the reaction Zr(MeCp)2(CH3)* → Zr(MeCp)(CH3)* + (MeCp)* on Al-terminated D023-ZrAl3(110)
functional: r²SCAN+rVV10//rev-vdW-DF2
remark: this method puts whole depositions too far uphill
reaction energy with each species adsorbed separately: -0.44 eV

dissociation of adsorbed cyclo[CCHCH(O)CHCH] into cyclo[CCHCHCHCH]* and O* on Pt(111)
functional: r²SCAN+rVV10//rev-vdW-DF2
remark: not checked against measurements
reaction energy with each species adsorbed separately: -0.23 eV

dissociation of adsorbed CH2CHCH2 into CH2CHCH* and H* on Al-terminated NiAl(100)
functional: rev-vdW-DF2
remark: not checked against measurements
reaction energy with each species adsorbed separately: -0.01 eV

the reaction CCCHC(C)O* → CHCC* + CCO* on Al/Cu-terminated η2-CuAl(001) (axes b < c < a)
functional: rev-vdW-DF2
remark: not checked against measurements; the surface itself rearranges
reaction energy with each species adsorbed separately: 0.82 eV

the reaction Cu(dmap)2* → Cu(CH3N(CH2)CH2CH(CH3)O)(dmap)* + H* on Al/Cu-terminated θ-CuAl2(101), dmap: 1-dimethylamino-2-propoxide
functional: RPBE//rev-vdW-DF2
remark: this method puts whole depositions too far uphill; a bond is so stretched that an adsorbate may be little more than its pieces; the surface itself rearranges
reaction energy with each species adsorbed separately: 0.64 eV

chlorine-passivated Ge(100)-2×1 surface with one chlorine atom on each dimer atom, etch step (*Ge)GeCl3 + HF(g) → *GeH + GeCl3F(g) (HF breaking the last Ge-Ge back bond; once the site has reacted with 2 Cl2), simulation cell of 1.28 nm²
functional: HSE06-D3(BJ)//r²SCAN+rVV10
remark: not checked against measurements; includes the strain of a crowded layer; may include the relief of strain in an etched pit
ΔE (separated reactants → separated products): -1.14 eV

hydroxylated rutile SnO2(110) with 4.7 terminal OH and 4.7 bridging OH per nm², reaction O-H* + WF6 → O-WF5* + HF (first ligand exchange), A = 1.29 nm² per surface cell
functional: HSE06-D3(BJ)//r²SCAN+rVV10
remark: not checked against measurements; sensitive to the slab's thickness
ΔE_rxn from the separated reactants to the separated products: -0.35 eV
reaction energy from separated reactants to separated products, best site found: -0.69 eV
E(adsorbed products) − E(separated reactants), before desorption: -0.96 eV
E_des (product): 0.61 eV

reaction SiCH3* + H* → CH4* + Si* on Sc/Si-terminated ScSi(010) (axes c < a < b)
functional: r²SCAN+rVV10//rev-vdW-DF2
remark: not checked against measurements
reaction energy with each species adsorbed separately: -0.41 eV

C2H5* fragmentation step giving CH3* + CH2* on a RuAl(110) slab with an Al/Ru mixed termination
functional: optB88-vdW//rev-vdW-DF2
remark: not checked against measurements
reaction energy with each species adsorbed separately: 0.12 eV

PSG with a 1:8 P:Si atomic ratio (modeled as Si32P4O74), reaction Si-O + CH3OH → Si-OCH3 + H-O of one molecule with one Si-O bond, attack at the Si of one SiO4 unit, 1.61 Å bond taken as typical, leaving O shared by 2 Si with a bridging angle of 132°
functional: r²SCAN on r²SCAN+rVV10 geometries
remark: the same calculation in r2SCAN+rVV10 missed its lab check on reaction energies; the glass is a bond-switching model
reaction energy ΔE referenced to the isolated molecule and the bare glass, negative if favorable: 1.07 eV

Si0.5Ge0.5(100)-(2×1) with one F per dimer atom, etch step (*Si)SiF3 + F(g) → *Si• + SiF4(g) (F• breaking the last Si-Si back bond; once the site has reacted with 2 F2), site where one silicon atom initially binds three fluorine atoms at 1.56, 1.58 and 1.59 Å and a second silicon at 2.34 Å, in-plane cell area 1.22 nm²
functional: HSE06-D3(BJ)//r²SCAN+rVV10
remark: not checked against measurements; one random arrangement of the alloy
ΔE_rxn (separated reactants → separated products): -4.12 eV

NH2/NH-terminated β-Si3N4(0001) (6.0 and 6.0 nm⁻², respectively), reaction N-H* + N-Sn(NMe2)3* → (N)2Sn(NMe2)2* + HNMe2 (later ligand exchange; following N-H* + Sn(NMe2)4 → N-Sn(NMe2)3* + HNMe2; the grafted Sn is bonded to one NH of the surface), in-plane supercell area of 1.50 nm²
functional: HSE06-D3(BJ)//r²SCAN+rVV10 with a CCSD(T) cluster correction
remark: not checked against measurements; may be largely strain
energy of the separated products relative to the initial state: 0.57 eV
reaction energy to the adsorbed products, before desorption: 0.28 eV
energy cost of releasing the product molecule from the surface into the gas phase: 0.29 eV

the reaction HfF2* → HfF* + F* on Hf/N-terminated HfN(100)
functional: optB88-vdW//rev-vdW-DF2
remark: this method puts whole depositions too far uphill
reaction energy with each species adsorbed separately: 0.97 eV

SiHCl3* scission to SiHCl2* + Cl* on Si-terminated ZrSi2 (021) (axis convention c < a < b)
functional: RPBE//rev-vdW-DF2
remark: not checked against measurements
reaction energy with each species adsorbed separately: -1.22 eV

α-cristobalite SiO2(101) with 4.9 single silanols per nm², reaction O-SiMe3* + Zr(NMe2)4 → O-Zr(NMe2)3* + SiMe3(NMe2) (inhibitor's displacement; following O-H* + SiMe3(NMe2) → O-SiMe3* + HNMe2; the grafted Si is bonded to one O of the surface), 1.63 nm² cell
functional: RPBE//r²SCAN+rVV10
remark: not checked against measurements; other bonds change too
ΔE_rxn from the separated reactants to the separated products: -0.87 eV
E(adsorbed products) − E(separated reactants), before desorption: 1.06 eV

H-covered AlN(0001) surface, reaction N2H4(g) + H* → N2H3* + H2(g) (exchange with a surface group; the molecule's H atom bonds to the surface group's H atom, and the rest of the molecule stays on the surface) at a surface Al atom, H on 75% of the outermost-layer atoms, 1.00 nm² cell
functional: rev-vdW-DF2//r²SCAN+rVV10
remark: not checked against measurements; other bonds change too
ΔE_rxn (separated reactants → separated products): -3.11 eV
energy of reaction with all products still adsorbed, relative to the isolated reactants: -3.40 eV
energy cost of releasing the product molecule from the surface into the gas phase: 0.29 eV

transfer of one oxygen atom from HCOOH* to the surface, leaving CHOH*, on Rh(111) initially covered with 1.3 Cp rings/nm², in-plane cell area 1.57 nm²
functional: r²SCAN+rVV10//rev-vdW-DF2
remark: not checked against measurements; the slab's lower magnetic state isn't used
reaction energy with each species adsorbed separately: 0.07 eV

amorphous As2Se3, reaction Se-Se + H2 → Se-H + H-Se of one molecule with one Se-Se bond, mean over 3 typical bonds
functional: PBE0-D3(BJ) on r²SCAN+rVV10 geometries
remark: the same calculation in r2SCAN+rVV10 missed its lab check on reaction energies; a learned potential made the glass; many such bonds gave no path
reaction energy ΔE referenced to the isolated molecule and the bare glass, negative if favorable: -0.05 eV

the reaction cyclo[CH2CH2CH2CH2CH]* → cyclo[CH2CH2CH2CHCH]* + H* on Cu(111)
functional: RPBE//rev-vdW-DF2
remark: not checked against measurements
reaction energy with each species adsorbed separately: -0.11 eV

the reaction MoI4* + H* → MoI3* + HI* on Si-terminated hexagonal MoSi2(10-11)
functional: rev-vdW-DF2
remark: this method puts whole depositions too far uphill; the surface itself rearranges
reaction energy with each species adsorbed separately: 1.15 eV

reaction Ta((CH3)3CN)(N(CH3)2)3(NH3)* → Ta((CH3)3CN)(HN(CH3)2)(N(CH3)2)2(NH2)* on N-terminated ε-TaN(10-11)
functional: r²SCAN+rVV10//rev-vdW-DF2
remark: this method puts whole depositions too far uphill; a pose with a barely broken bond is lower
reaction energy with each species adsorbed separately: -0.70 eV

β-ZrF4(100) + 1 ZrF4 unit, ligand transfer F* + Zn(C2H5)2 → C2H5* + ZnF(C2H5), which hands C2H5 to the added Zr atom (originally bonded to 6 F), surface area of 1.54 nm² per cell
functional: ωB97M-V//r²SCAN+rVV10
remark: not checked against measurements; the product has a lower form
ΔE_rxn (separated reactants → separated products): 1.70 eV
reaction energy of the product desorption step: 2.43 eV

transfer of one hydrogen atom from CH3CH2I* to the surface, leaving CH2CH2I*, on Ir(111) initially covered with 1.9 Cp rings/nm², in-plane cell area 1.61 nm²
functional: RPBE//rev-vdW-DF2
remark: not checked against measurements; the layer has a lower arrangement that the search missed
reaction energy with each species adsorbed separately: 0.31 eV

bare GaN(10-10) slab, etch step (*N)2(*NH)GaBr → the surface without it + GaBr(g) (GaBr leaving; once the site has reacted with 1 HBr), simulation cell of 0.99 nm²
functional: RPBE//r²SCAN+rVV10
remark: not checked against measurements; it's only for a move to another site
reaction energy to the adsorbed products, before desorption: 2.67 eV